Calculated properties

Crystal & Space group & System & Functional & Remark & Result \\
\hline
amorphous Ga-Zn mixed oxide with a molar Ga-to-Zn ratio of 1:1 & - & O atom (bonded to 2 Ga and 1 Zn; 2.74 Å from the defect) at interstitial H (charge -1; as H on metal; nearest metals Zn at 1.6 Å, Zn at 1.7 Å, Ga at 3.2 Å, Ga at 3.2 Å and Ga at 3.5 Å) & HSE06 on r2SCAN geometries & such values missed their lab check; a learned potential made the glass; usually not the lowest form at this charge; includes a lasting rearrangement of the glass & ¹⁷O quadrupole coupling C_Q (eQV_zz/h) 5.50 MHz \\
bilayer of GaSe-type Ga2SSe (S-Ga-Ga-Se from the bottom) on GaSe in AbbA BccB stacking & - & stacking sequence read from the bottom up, capital letters denote anions, lattice-matched by strain & r2SCAN+rVV10 & not checked against measurements & calculated electronic band gap 2.03 eV \\
bare Ni(111) & - & surface Ni atom (bonded to 9 Ni, and to Mo of the adsorbate; 0.1 Å below the adsorbate-free surface's top heavy atom) beside reacted MoO2Cl2 (split into ClMoO2 (on Ni) and Cl (on Ni)), coverage 1.20 per nm² & RPBE ΔSCF on r2SCAN+rVV10 geometries & its lab check passed, but had no case like this; other products may be lower; about the mean of a spin-split line & Ni 2p3/2 binding energy shift relative to the substrate peak 0.62 eV \\
amorphous In-Ga-Zn-O (In:Ga:Zn = 1:4:1) & - & O atom (neighbours Ga at 1.91 Å (which has 6 O), Zn at 1.99 Å (5 O), In at 2.10 Å (6 O)), melt-quench model no. 4, without defects & r2SCAN ΔSCF & not checked against measurements; a learned potential made the glass & O 1s core-level shift (CLS) from the mean O binding energy in the pristine film -0.99 eV \\
HF-covered 4H-SiC(11$\bar{2}$0) (7.5 HF per nm², starting from the bare surface) & - & 1.07 nm² surface cell & r2SCAN+rVV10 & this method missed its lab check on level shifts & shift of the vacuum level from the unmodified surface, relative to the potential deep in the slab 0.37 eV \\
the reaction Ru(acac)2(CO)2* → Ru(acac)2(CO)* + CO* on Ru(10-15) precovered with 5.9 CO per nm² & - & 1.69 nm² cell, acac: acetylacetonate & harmonic transition-state theory on RPBE//rev-vdW-DF2 & may be too fast, as any rise to the separated fragments isn't counted; the reactant is unbound in this method, so this means little & 200 °C forward rate constant, log10(k/s⁻¹) 12.0; 300 °C forward rate constant, log10(k/s⁻¹) 12.2; 400 °C forward rate constant, log10(k/s⁻¹) 12.2 \\
AlTi & P4/mmm & randomly located carbon interstitial defects (C_i), N$_{defects}$/N$_{sites}$ = 5.9/100 & DFT-PBEsol & - & smallest nearest-neighbour separation between carbon atoms 2.92 Å; d$_{min}$(C–Al) 2.00 Å; d$_{min}$(C–Ti) 2.03 Å; smallest nearest-neighbour separation between aluminum atoms 2.76 Å; d$_{min}$(Al–Ti) 2.70 Å; smallest nearest-neighbour separation between titanium atoms 2.75 Å \\
H-terminated C(001)-2×1 diamond & - & neutral S atom on C's site, 1.01 nm² surface cell & r2SCAN+rVV10 & a carrier lies partly on the slab's underside; the dopant has lost some of that site's bonds & average S–host bond length for S in the second atomic layer 1.81 Å; mean nearest-neighbour S–host distance in the third atomic layer, below a dimer row 1.70 Å \\
β-PbF$_2$(111) slab & - & reaction Pb(C2H5)* + F* + Zn(C2H5)2(g) → Pb(C2H5)2* + ZnF(C2H5)(g) at a top Pb atom (originally bonded to 7 F), 1.35 nm² surface cell & RPBE//r2SCAN+rVV10 & not checked against measurements; a state may be metastable; includes a rearrangement of the surface; may include a rearrangement of the surface & reaction energy ΔE for taking up the ligand 0.51 eV \\
Cp adsorbed on Co/Si-terminated CoSi(100) precovered with 15.4 Si per nm² & - & 1.17 nm² cell & rev-vdW-DF2 & - & shortest C-Si distance (adsorbate C, surface Si) 1.94 Å; longest intra-adsorbate C-C bond length 1.57 Å \\
β-Si3N4(0001) with 6.0 NH2 and 6.0 NH per nm² & - & etch step (*N)SiF3 + HCl(g) + NH3(g) → *NH + NH3(g) + SiClF3(g) (HCl breaking the last Si-N back bond, with NH3 as the proton's relay; once the site has reacted with 2 HF), 1.50 nm² cell & transition-state theory on RPBE//r2SCAN+rVV10 & r2SCAN+rVV10 missed its lab check on barriers; a higher saddle may lie on the way; a proton is already shared or passed in the adsorbed state & log10 k (k in s⁻¹, reaction from the adsorbed state, 25 °C) -10.3; log10 k (k in s⁻¹, reaction from the adsorbed state, 250 °C) -0.6; log10 k (k in s⁻¹, reaction from the adsorbed state, 600 °C) 4.6 \\
(110) surface of MgF$_2$ & - & reaction Mg* + 2 F* + 2 NMe3(g) → Mg vacancy + MgF2(NMe3)2(g) at a top Mg atom (originally bonded to 5 F), 1.58 nm² surface cell & r2SCAN+rVV10 & not checked against measurements & overall reaction energy, normalised to the number of atoms removed 3.63 eV \\
Aurivillius-phase Ta$_2$Bi$_2$SrO$_9$ & Cmc2$_1$ & As$_\text{O}$, Wyckoff 8b, 1 × Ta at ⟨d⟩ = 1.89 Å, all Δμ = 0 relative to the elements & r2SCAN with HSE06 band edges & an unsure finite-size correction; not checked against measurements & E$_{form}$ (E$_F$ at midgap) 0.20 eV; favored charge state for the Fermi level at the gap center 7 e \\
H_i close to the Si(001)–Si$_3$N$_4$ boundary & - & 0.4 Å inside a-Si$_3$N$_4$ from interface 1, coordinated by 1 N (q = +1) or 1 Si (q = -1) & hybrid DFT (HSE06) & one site in one model; its rebonding leaves an atom further out short of a bond; its depth differs with its charge; this method missed its lab check & disproportionation energy U_eff for 2 D^q → D^(q+1) + D^(q−1), q = 0 -1.39 eV \\
wurtzite AlN with 4.17% Ga and 4.17% Y on the cation sublattice & - & cell relaxed to zero stress, single Al$_{44}$Ga$_2$Y$_2$N$_{48}$ SQS, all units switched together via the layered hexagonal phase & DFT (LDA) & - & spontaneous polarization P$_s$ (half the switched charge along c) 132.4 μC/cm2 \\
the reaction TaF5* + H* → TaF4* + HF* on Al-terminated Al3Ta(110) precovered with 17.2 H per nm² & - & 1.4 nm² cell & r2SCAN+rVV10//rev-vdW-DF2 & the same calculation in rev-vdW-DF2 missed its lab check on clean surfaces' barriers; the surface itself rearranges; the barrier may be too high, as the path starts above the reactants' lowest state; the layer rearranges into a higher form than its reference, and a lower one may exist; the search may have missed a lower arrangement of the layer; may include a further rebuilding of the surface; only an estimate, as no saddle converged & activation energy E$_a$ (reference: reactants adsorbed separately) 4.49 eV \\
PSG with a cation fraction P/(P + Si) of 1/9 (model Si$_{32}$P$_4$O$_{74}$) & - & reaction Si-O + H2S → Si-SH + H-O of one molecule with one Si-O bond, attack on Si bonded to 4 O, cleaving one typical 1.61 Å bond to O that bridges 2 Si at 158° & transition-state theory on r2SCAN+rVV10 & not checked against measurements; the glass is a bond-switching model; no tunnelling or back reaction & pre-exponential factor including the ZPE term at 900 °C (log10 of the value in s⁻¹) 11.7 \\
gaseous HfMeCl2 & - & name: dichloro(methyl)hafnium & G0W0@ωB97X-D3(BJ)//ωB97X-D3(BJ) & not checked against measurements & binding energy of occupied level 1, counted from the highest, with levels of like energy grouped 7.6 eV; binding energy of occupied level 2, counted from the highest, with levels of like energy grouped 10.5 eV; binding energy of occupied level 3, counted from the highest, with levels of like energy grouped 12.1 eV; binding energy of occupied level 4, counted from the highest, with levels of like energy grouped 12.3 eV; binding energy of occupied level 5, counted from the highest, with levels of like energy grouped 12.8 eV; binding energy of occupied level 6, counted from the highest, with levels of like energy grouped 13.6 eV \\
solid Cr(C7H5F3)(CO)3 (C7H5F3 has SMILES FC(F)(F)c1ccccc1) & - & molecular crystal, space group P21/c, 4 formula units per primitive cell & PBE0-D4//rev-vdW-DF2 & the same calculation in rev-vdW-DF2 missed its lab check on differences between like compounds; a free molecule wasn't fully relaxed & electronic sublimation energy (no vibrational corrections) 95.9 kJ/mol; enthalpy of sublimation at 298 K 89.8 kJ/mol; dispersion component (D4) of the static energy of sublimation 86.2 kJ/mol \\
t-phase HfO$_2$ (P42/nmc) with 12.5% Ho (cation-site basis) and 3.12% compensating O vacancies (O-site basis) & - & zero external stress, random alloy modelled by one Hf$_{28}$Ho$_4$O$_{62}$ SQS & DFT (LDA) & the same calculation in r2SCAN+rVV10 missed its lab check; the tetragonal cell is distorted, and is tetragonal only on average; the cell is held, and may deform if free & direction-averaged clamped-strain static permittivity 31.8; ε$_{min}$^S (static, smallest principal value) 29.3; intermediate principal static dielectric constant (strain-clamped) 31.1; largest principal static relative permittivity ε^S 34.8 \\
aqueous Si-C bond cleavage of SiF$_3$-CH=CH$_2$ by OH⁻ (cluster model of an as-deposited or plasma-treated low-k film) & - & plus 3 explicit H2O, etchant conc. 1 M, proceeding associatively & B3LYP-D4/C-PCM & this method missed its lab check & G(top) − G(bottom) at 25 °C for the two points that set the ωB97M-V barrier 138.8 kJ/mol \\
CH$_3$-terminated Si(111) (one CH$_3$ per surface Si atom) & - & band of the Si-C stretch of CH3 bonded to Si (9 modes per cell), cell area 1.2 nm² & r2SCAN+rVV10 & - & harmonic vibrational frequency of the band's lowest mode 657 cm^-1; position of the band's highest-lying mode in the harmonic approximation 680 cm^-1 \\
clean β-Ga$_2$O$_3$(010) surface & - & reaction Ga* + 3 HCl(g) + 2 PEt3(g) → Ga vacancy holding 3 H + GaCl3(PEt3)2(g) at a top Ga atom (originally bonded to 3 O), 1.37 nm² surface cell & r2SCAN+rVV10 & not checked against measurements; the surface is metastable, as it has a lower form & overall reaction energy, normalised to the number of atoms removed -6.38 eV \\
low-density a-InGaZnO$_4$ (ρ = 5.24 g/cm³) & - & O atom (bonded to 1 Ga and 2 Zn; 2.75 Å from the defect) at an O vacancy with one H 2.4 Å away (charge -1; as H on metal; the missing O was bonded to 1 Ga and 2 Zn; the metals nearest to the vacant site are Zn at 1.5 Å, Ga at 1.6 Å, Zn at 1.6 Å, Zn at 3.5 Å and Ga at 3.6 Å) & LAK on r2SCAN geometries & such values missed their lab check; a learned potential made the glass; metals trap two of the electrons, and in HSE06 such forms are almost never as stable as charge +1 & ¹⁷O quadrupole coupling C_Q (eQV_zz/h) 4.70 MHz \\